[r2SCAN] hexagonal FeCo2Ni (space group No. 187): net magnetic moment μ = 1.72 μ_B/atom
[PBEsol] rhombohedral KTiS2 (space group No. 166), +1.5% biaxial strain in the (11-20) plane: net magnetic moment μ = 0.24 μ_B/atom